We ran ωB97M-V/SMD//B3LYP-D4 on the second transition state in the aqueous cleavage of the Zr-N bond of ZrF3-NH2 (a cluster model of the oxidised surface of a nitride of Zr) by HF2⁻ (3 further explicit waters, etchant at 1 mol/L, a path on which the metal first binds the new group; at this point: Zr-F forms) and found that its Wiberg bond order between the central Zr and the leaving N is 0.34, its charge of the central Zr in Knizia's intrinsic atomic orbital scheme is 1.89 e, its charge of the departing N atom in the intrinsic atomic orbital basis is -0.80 e and its Wiberg index of the developing Zr···F bond is 0.08.
When an N atom (bonded to 3 Si at 1.66 to 1.76 Å; 5.3 Å from the defect's centre; 5.4 Å into the amorphous Si3N4 from the interface at the metal face (0001) of Al0.25Ga0.75N) at an N vacancy (charge 0; spin moment 1 μB; 3.7 Å into the amorphous Si3N4 from the interface at the N face (000-1) of Al0.25Ga0.75N) in a stack of Si3N4 on the polar planes of Al0.25Ga0.75N is calculated with PBEsol ΔSCF on HSE06 geometries (remark: atoms' shifts narrowly missed their lab check; one small model of the interface; the carrier is trapped on other atoms nearby; includes this model's interface dipole), the N 1s ΔBE (initial-state part, ref. mean BE inside Al0.25Ga0.75N without the defect) is -0.28 eV and the screening contribution to the N 1s core-level shift, referenced to the average inside the Al0.25Ga0.75N without the defect is 0.76 eV.
When the first-order saddle point on the gas-phase ligand-exchange pathway from NiCl2 + SiH2Cl2 to NiHCl + SiHCl3 (triplet pathway, step 1 of 2) is calculated with ωB97X-V, the Si–Cl distance (bond formed in the reaction) is 2.28 angstrom and the Si-Cl Mayer bond order (bond formed by the reaction) is 0.73.
When heavily germanium-doped ZnO (P63mc, 2.78% of the zinc replaced, 1.2×10²¹ dopant atoms/cm³) (regular array of uncharged dopant atoms, r2SCAN-optimized cell of the undoped host, site point group 3m, spin-orbit effects omitted) is calculated with HSE06 on r²SCAN geometries (remark: not checked against measurements), the calculated EC − EV of the undoped host is 2.514 eV.
When initially bare α-MoO3(010), after replacing 3.1 O per nm² by 2 Cl each (1.29 nm² cell) is calculated with r²SCAN+rVV10 (remark: a rebuilt layer, which a real surface needn't reach; the slab may be too thin), the initial mean Bader charge on lifted surface Mo with 3 bonds to added Cl is 2.80 e, the mean Bader charge of lifted surface Mo bonded to 3 Cl from the added atoms, after modification is 2.57 e, the mean interatomic distance r(Mo–O) in the unmodified structure for back bonds that remain intact when surface Mo binds 3 added Cl and is lifted is 2.180 angstrom and the ⟨d(Mo–O)⟩ after modification (unbroken back bonds, lifted surface Mo bound to 3 added Cl) is 1.895 angstrom.
When the reaction Al(N(CH3)2)2I* → Al(N(CH3)2)I* + N(CH3)2* on Al-terminated D023-ZrAl3(110) is calculated with harmonic transition-state theory on rev-vdW-DF2 (remark: this method missed its lab check on barriers), the log10 of the forward rate constant in s⁻¹ at 200 °C is 6.7, the log10 of the forward rate constant in s⁻¹ at 300 °C is 7.8, the log10 of the forward rate constant in s⁻¹ at 400 °C is 8.7, the base-10 logarithm of the per-site reverse rate constant in s⁻¹ at 300 °C and unit coverages is 3.6 and the log10 of the reactive sticking coefficient at 300 °C is 0.0.
We ran RPBE ΔSCF on r²SCAN+rVV10 geometries on a surface Pd atom (bonded to 9 Pd, and to C and Ru of the adsorbate; 0.1 Å above the adsorbate-free surface's top heavy atom) beside intact adsorbed Ru(EtCp)2 on bare Pd(111) (coverage 0.95 per nm²) (remark: its lab check passed, but had no case like this; partly dissociated, with a bond stretched by over 18%) and found that its Pd 3d5/2 binding energy (referenced to the Fermi level, calibrated to one measured line) is 335.18 eV and its Pd 3d5/2 chemical shift referenced to the substrate's own Pd 3d5/2 line is 0.09 eV.
We ran rev-vdW-DF2 on the loss of one H atom from adsorbed CH3OH to the Ru(0001) surface, leaving CH3O* and H*, at a CH2CHCHCH2 precoverage of 2.0 per nm² (1.02 nm² of surface per periodic cell) (remark: this method missed its lab check on clean surfaces' barriers; it binds differently on the clean surface) and found that its change in transition-state energy from the clean surface, with both energies relative to the gas is -0.02 eV.
When Zn on Ti's site in Ti2N in P42/mnm (rich limits set by the pure elements or spontaneous vacancies, ignoring other compounds) is calculated with optB86b-vdW on r²SCAN geometries (remark: not checked against measurements), the Zn impurity formation energy in the Ti-rich limit, referenced to bulk Zn is 3.17 eV and the Zn impurity formation energy in the N-rich limit, referenced to bulk Zn is 0.99 eV.
When the reaction ScCl3* → ScCl2* + Cl* on Al/Sc-terminated Al3Sc(111) precovered with 8.6 CH3 per nm² (1.16 nm² cell) is calculated with harmonic transition-state theory on RPBE//rev-vdW-DF2 (remark: any barrier to entering the layer is left out; only an estimate, as no saddle converged; may be too fast, as any rise to the separated fragments isn't counted), the log10 of the unblocked reaction probability per gas-surface encounter at 300 °C (no blocking by the layer) is -20.3.
When B segregant at the Ta-terminated Cu(111)/WC-type TaN(0001) coincidence interface (ground-state interstitial site, one solute per 0.66 nm² of interface, 4:3 surface-cell match, rotation angle 30°, TaN under -0.6% and -0.6% in-plane strain) is calculated with DFT-r2SCAN (remark: not checked against measurements; an idealized interface, with no sites tried inside the TaN), the impurity segregation energy, bulk Cu interstitial site as zero (negative = exothermic segregation) is -1.47 eV.
When Ge–O scission by OH⁻(aq) in the Ge(OH)3-OSiH3 cluster representing the oxide of SiGe (1 extra explicit H2O, 1 M etchant, associative mechanism) is calculated with ωB97M-V/C-PCM//B3LYP-D4 (remark: this method missed its lab check; the change with temperature is unreliable; with so few waters the barrier may be far off), the per-bond log10 TST rate (rate in s⁻¹) for 1 M etchant at T = 80 °C is 9.1.
When the reaction Zr(CH3)2Cp2* → Zr(CH3)Cp2* + CH3* on Si-terminated ZrSi2(021) (axes c < a < b) is calculated with RPBE//rev-vdW-DF2 (remark: the saddle is mainly another motion than the bond's breaking), the intrinsic activation energy of the surface step, from the adsorbed reactant is 0.60 eV and the TS energy vs. gas-phase reactant is 0.69 eV.
When a bilayer of MoSiGeN4 (N-Ge-N-Mo-N-Si-N from the bottom) on MoSi2N4 in AbBcBbA BcCaCcB stacking (stacking written from the bottom layer up, anion sites capitalized, lattice mismatch fully accommodated by strain) is calculated with optB86b-vdW (remark: not checked against measurements), the interlayer gap Δz between the interfacial atomic planes is 2.910 angstrom, the electrostatic potential of the top vacuum region relative to the bottom one is 696.6 mV, the ω_shear (rigid layers) is 18.2 cm⁻¹ and the interlayer breathing mode of rigid layers is 31.4 cm⁻¹.
We ran DFT-r2SCAN on Pd(i) migration in Mo2C (dimolybdenum carbide) in Pbcn (b > c > a) and found that its q_Bader(Pd) at the transition state is -0.41 e, its μ(Pd) at the transition state is 0 μB, its V_rel (saddle point) is 16.3 Å3, its shortest Pd-C interatomic distance at the saddle point is 2.33 angstrom and its shortest Pd-Mo interatomic distance at the saddle point is 2.35 angstrom.
We ran DD-PBE0 on HSE06 geometries on Na on Sr's site next to Sc on Ti's site in tetragonal SrTiO3 in I4/mcm (charge -1, spin 1/2, about C1 symmetry, nucleus: Sc with 6 O at 2.03 to 2.09 Å, part of the defect, 4.32 Å from the atom with the most spin) (remark: not checked against measurements; this charge is never the stable one; some of the distortion may be the host's own) and found that its scandium-45 quadrupole coupling constant (QCC) is 5.54 MHz.
We ran r²SCAN+rVV10//rev-vdW-DF2 on BH3 on F-precovered Mo(321) (10.8 F/nm²) (1.11 nm² of surface per periodic cell) (remark: the same calculation in rev-vdW-DF2 missed its lab check on clean surfaces; the layer rearranges into a higher form than its reference, and a lower one may exist) and found that its adsorbate binding energy (negative = attractive) is -1.75 eV and its shift in adsorption energy vs. the clean surface (positive if weaker) is 1.37 eV.
When the N-Si pair (N(O)–Si(Al)) in theta-alumina (charge +1, spin 1/2, on the Al site with 4 O at a mean 1.77 Å and the O site with 3 Al at a mean 1.79 Å, about C1 symmetry, nucleus: Al with 3 O at 1.74 to 1.78 Å and 1 N at 1.86 Å, 1.86 Å from the atom with the most spin) is calculated with DFT-HSE06 (remark: the isotropic part lacks core polarization), the isotropic ²⁷Al HFCC is -29.7 MHz and the ²⁷Al dipolar hyperfine coupling b (A∥ = a_iso + 2b) is -0.56 MHz.
When Fe on Ga's site next to S on N's site in wurtzite GaN in P63mc (in its lowest form at each charge) is calculated with DD-r²SCAN (remark: not checked against measurements), the lowest eigenvalue of the elastic dipole tensor in charge state +1, with the Fermi level at the VBM (positive for lattice expansion) is 13.6 eV, the intermediate principal value of the elastic dipole tensor (positive = expansive) for charge state +1, Fermi level at the VBM is 19.1 eV and the highest principal component of the elastic dipole tensor, P_max (charge state +1, Fermi level at the valence band maximum, positive for expansion of the host) is 19.1 eV.
We ran r²SCAN+rVV10 on a C atom (in C4H9O; bonded to 3 H and C; one of 3 alike) of reacted tBuOH (split into C4H9O (on Zr) and H (on O)) on clean m-ZrO2(-111) (surface coverage 0.75 nm⁻²) (remark: other products may be lower) and found that its C-H bond distance is 1.09 angstrom, its bonded C–C distance is 1.52 angstrom and its z − z(top heavy atom of the adsorbate-free surface) is 3.0 angstrom.
We ran DFT-r2SCAN on an As-vacancy defect near the interface of pseudomorphically strained In0.5Al0.5As on In0.5Ga0.5As(001) (9.5 Å deep in In0.5Ga0.5As from interface 2, site coordinated by 2 Ga and 2 In) (remark: one site in one model; the defect moves or rebonds away from this site; not converged with the cell's size; the same calculation in HSE06 missed its lab check) and found that its disproportionation energy U_eff for 2 D^q → D^(q+1) + D^(q−1), q = -2 is -0.11 eV.
When the Sr-vacancy pair (Sr(Hf)–V(O)) in monoclinic hafnium oxide in P21/c (charge 0, on the O site with 3 Hf at 2.04 to 2.14 Å, atom: Hf with 6 O at 2.02 to 2.15 Å, 2.3 Å from the defect) is calculated with HSE06 ΔSCF on r²SCAN geometries (remark: such values missed their lab check, which had only other elements; the frozen core may make Hf's shifts 10 to 20% too large), the Hf 4f core-level binding energy shift from the defect-free crystal is 0.32 eV.
We ran PBE0-D3(BJ)//ωB97X-D3(BJ) on the product complex of the gas-phase ligand exchange Sc(Me-amd)Cp2 + SiH2Cl2 → ScCp2Cl + SiH2ClN(C(CH3)(NCH3))(CH3) (singlet; Me-amd: N,N'-dimethylacetamidinate) (remark: not checked against measurements) and found that its enthalpy change from the free reactants at 298 K is -62.5 kJ mol⁻¹.
We ran r²SCAN+rVV10 on the reaction Si-H* + SiH2(NHtBu)2 → Si-SiH2(NHtBu)* + tBuNH2 (ligand exchange on a hydrogen-ended surface) on dimerized silicon (100)-(2×1) with one Si–H bond per dimer atom (calculated in a cell of 1.18 square nanometers) (remark: its k-points omit Γ, so the gap may be too wide) and found that its highest occupied level of the slab relative to the vacuum level before the reaction is -5.26 eV, its lowest unoccupied orbital energy of the unreacted slab on the vacuum scale is -3.56 eV, its highest occupied orbital energy E_HOMO of the reacted slab (vacuum level at zero, any gaseous product desorbed) is -4.87 eV and its slab ε_LUMO referenced to the vacuum level (after the step, any evolved gas removed) is -3.17 eV.
We ran ωB97X-D3(BJ) on the gas-phase protolysis ScBr3 + CH3CH(CH3)OH → Sc(CH3CH(CH3)O)Br2 + HBr and found that its entropy change of the reaction at 298 K and 1 bar is -9.2 J/(mol K) and its vibrational zero-point term in ΔrH is -12.1 kJ mol⁻¹.
We ran DFT-r2SCAN on interstitial N at the coincidence interface of tetragonal MoSi2(110) with O-terminated α-quartz SiO2(0001) (most stable site, one solute atom per 1.59 nm², matched at 9:7 surface cells, rotated by 19°, SiO2 strained by 4.4% and 4%) (remark: an idealized interface, with no sites tried inside the SiO2; the partner has distorted) and found that its shortest N–Si interatomic distance involving the solute is 1.77 angstrom, its shortest N–Mo interatomic distance involving the solute is 2.41 angstrom, its net atomic charge of the N solute (Bader) is -2.23 e and its Voronoi volume VV of solute N is 12.7 Å3.
We ran LC-ωPBE-D3(BJ)/SMD//B3LYP-D4 on the aqueous reaction SiF3(CH2SiH3) + S(O)2(OH)(OOH) → SiF3(OCH2SiH3) + H2SO4 (undissociated molecules at 1 mol/L in pure water, no explicit solvent) (remark: checked against only a few measurements) and found that its ΔG of reaction (25 °C) is -312.7 kJ mol⁻¹.
We ran RPBE on the Σ19 (331)[1-10] symmetric tilt grain boundary in fcc Ir (elongated normal to the grain boundary at 0 K with transverse dimensions constrained, 28-site bicrystal of least width 2.7 Å, boundaries separated by 13 Å, 450 eV plane-wave cutoff, strain based on the clean bicrystal's length, positive values tensile) (remark: not fully relaxed) and found that its normal stress σ at a strain of 13.5% is 15.9 GPa and its normal stress σ at a strain of 15% is 18.1 GPa.
We ran transition-state theory on rev-vdW-DF2//r²SCAN+rVV10 on the etch step (*O)2SiF2 + ClF3(g) → (*O)SiF3 + *OClF2 (ClF3 breaking the Si-O back bond; once the site has reacted with 1 HF) on amorphous SiO2 with 4.1 × 10¹⁴ F atoms/cm² (Si site, starting coordination 2 F (1.56, 1.57 Å) + 2 O (1.60, 1.60 Å), rupture of the 1.60 Å bond, lateral cell area 1.45 nm²) (remark: r2SCAN+rVV10 missed its lab check on barriers; a lower path may exist; one patch of a glass that a learned potential made; one site of one small amorphous model; the surface is metastable, as it has a lower form) and found that its log10 of the elementary-step rate per free surface site in s⁻¹ from the gas at p = 1 Torr and T = 25 °C is -5.0, its log10 of the elementary-step rate per free surface site in s⁻¹ from the gas at p = 1 Torr and T = 250 °C is -2.8, its log10 of the elementary-step rate per free surface site in s⁻¹ from the gas at p = 1 Torr and T = 600 °C is -1.4, its log10 of the rate constant in s⁻¹ for passage from the adsorbed state through the TS at 25 °C is 0.9, its log10 of the rate constant in s⁻¹ for passage from the adsorbed state through the TS at 250 °C is 5.4 and its log10 of the rate constant in s⁻¹ for passage from the adsorbed state through the TS at 600 °C is 7.8.
We ran DFT-HSE06 on Mn on the Si site (Mn(Si)) in zinc-blende SiGe (an ordered alloy, charge +1, spin 1, about Td symmetry, nucleus: Mn with 4 Ge at 2.51 Å, part of the defect and with the most spin) (remark: transition-metal guests' couplings missed their lab check; may be spin-contaminated; the orbital term is left out, and may be large) and found that its ⁵⁵Mn A-tensor principal component (smallest in magnitude) is -65.0 MHz, its ⁵⁵Mn principal hyperfine coupling constant of intermediate magnitude is -65.0 MHz, its largest-magnitude principal value of the ⁵⁵Mn hyperfine tensor is -65.0 MHz and its core-polarization contribution to the ⁵⁵Mn isotropic hyperfine constant is -518 MHz.
When a surface Si atom (bonded to Co, and to O and 2 Cl of the adsorbate; 1.2 Å above the adsorbate-free surface's top heavy atom) beside reacted WOCl4 (split into Cl2OW (on Co and Si), Cl (on Si) and Cl (on Co and Si)) on clean CoSi2(111) surface with Si–Co–Si trilayer termination (surface coverage 0.91 nm⁻²) is calculated with r²SCAN on r²SCAN+rVV10 geometries (remark: other products may be lower), the ground-state q_Bader(Si) is 2.00 e and the Bader charge of Si with the core hole (hole charge included) is 1.46 e.
When the reaction La(dmpe)* + 3 Cl* → La vacancy + LaCl3(dmpe)(g) (dmpe = 1,2-bis(dimethylphosphino)ethane) at a top La atom (originally bonded to 8 Cl) on LaCl3 (10-10) surface (simulation cell with a 1.96 nm² cross-section parallel to the surface) is calculated with RPBE//r²SCAN+rVV10 (remark: not checked against measurements), the energy cost of releasing the etch product from the surface into the gas phase is 1.37 eV.